Calculated properties

- amorphous SiO2 with 4.1×10¹⁴ OH/cm², MoO2Cl2 adsorbed on a full inhibitor layer of 1,3-dimethylimidazol-2-ylidene (bound by IMe + H* → C5H9N2*; 0.7 per nm²), 1.45 nm² surface unit cell: r²SCAN+rVV10 (remark: one patch of a glass that a learned potential made; the slab has a lower form) closest approach of the molecule's Cl to any surface H atom 2.24 Å, closest approach of the molecule's Mo to any surface O atom 2.06 Å, h(Mo) of the precursor above the uppermost heavy atom of the unperturbed layer 0.6 Å, Bader charge of the adsorbate -0.18 e